With r2SCAN-D4//PBE0-D3(BJ), we obtain for the gas-phase reaction Te(iPr)2 + NH3 → Te(iPr)(NH2) + C3H8 (remark: not checked against measurements; the barrier from the reactants' complex may be much higher) a single-step enthalpy barrier at 298 K from separated reactants of 222.2 kJ mol⁻¹. With HSE06-D3(BJ)//r2SCAN+rVV10, we obtain for the reaction [C6H6N]* + Mo(cht)(CO)3 → [C6H6N]Mo(cht)(CO)2* + CO (Mo(cht)(CO)3 = tricarbonyl(cycloheptatriene)molybdenum) at a full inhibitor layer of aniline (bound by aniline + OH* → C6H6N* + H2O; 4.5 per nm²) on a-Al2O3 slab with 7.2 surface OH per nm² (1.11 nm² cell) (remark: not checked against measurements; from a constrained structure, not a true saddle; one patch of a glass that a learned potential made; the slab has a lower form) a transition-state level, with the zero of energy at the separated reactants of 5.34 eV and an activation energy from the adsorbed state of 5.97 eV. Calculations on CH3NCH2* → CH3NCH* + H* on the Si-terminated NiSi2(111) surface with rev-vdW-DF2 (remark: this method missed its lab check) yield a reaction barrier measured from the adsorbed reactant of 0.84 eV and a saddle-point energy with respect to the gaseous reactant of -0.51 eV. With r2SCAN+rVV10//rev-vdW-DF2, we obtain for the loss of one H atom from adsorbed AlH2Cl to the Al/Co-terminated CoAl(110) surface, leaving AlHCl* and H* (remark: this method puts whole depositions too far uphill; the slab's lower magnetic state isn't used) a ΔE_rxn (species adsorbed separately) of -0.18 eV. With DFT-PBEsol, we obtain for a single Ir adatom on α-cristobalite SiO2(101) with 4.9 F per nm² (unreacted with the surface) (remark: the same calculation in r2SCAN+rVV10 missed its lab check; an atom lies within the surface; rests on an intact structure that is metastable against reacting with the surface) a binding energy relative to the free atom (positive = bound) of 1.50 eV. Calculations on layered hexagonal (held flat) AlN with B on 2.08% of the cation sites (stress-free, one quasi-random Al47BN48 cell) with r2SCAN+rVV10 yield a volume per cation of 19.26 Å^3 and a c/a axial ratio of 1.273. With ωB97M-V//ωB97X-D3(BJ), we obtain for the gas-phase dissociative electron attachment e⁻ + POI → PO + I⁻ (remark: not checked against measurements) a thermodynamic threshold (T = 0 K) of -0.67 eV. Calculations on a Ga atom (neighbours O at 1.83, 1.85, 1.86 and 1.87 Å; nearest metal Zn at 2.88 Å; 3.97 Å from the defect) at interstitial H (charge +1; as a hydroxyl; nearest metals In at 2.6 Å, Ga at 2.7 Å, Zn at 2.7 Å, Zn at 2.8 Å and Ga at 3.0 Å) in amorphous-phase InGaZnO4 with LAK on r2SCAN geometries (remark: such values missed their lab check; a learned potential made the glass) yield a gallium-71 quadrupolar coupling C_Q of -11.7 MHz and a quadrupolar asymmetry parameter η_Q of 0.51. With rev-vdW-DF2, we obtain for an ordered monolayer of the sulfonic acid C10H5F17O3S (R-SO3H → RSO3* + H*, R = 1H,1H,2H,2H-perfluorodecyl, H* on a surface anion) on bare monoclinic HfO2(-111) (2.29 molecules per nm², 1 per cell) (remark: this kind of calculation missed its lab check) a ML thickness (top atom of uncoated substrate to top atom of film, leaving out H) of 10.7 angstrom. Calculations on substitutional Pd on the Ru site in amorphous Ru50Ta50 (mean over sites) with DFT-r2SCAN (remark: not checked against measurements; a learned potential made the glass; only 2 sites gave a value) yield a substitution energy relative to bulk Pd and bulk Ru of 0.02 eV. With DFT-r2SCAN, we obtain for the (10-12)[1-210] symmetric tilt grain boundary in hcp Ti (remark: r2SCAN puts another bulk phase lower) a radius of the largest empty sphere, measured to the nearest atom center of 2.04 angstrom. Calculations on gallium and tantalum co-doped tetragonal-phase ZrO2 (P42/nmc), at 6.25% and 6.25% of cation sites, respectively (stress-free, one quasi-random Zr28Ga2Ta2O64 cell) with r2SCAN+rVV10 yield an ECN of Ga of 4.0, a mean bond length at Ga sites of 1.884 angstrom, an ECN of Zr of 6.4, a mean bond length at Zr sites of 2.139 angstrom, an ECN of Ta of 5.9 and a mean bond length at Ta sites of 2.005 angstrom.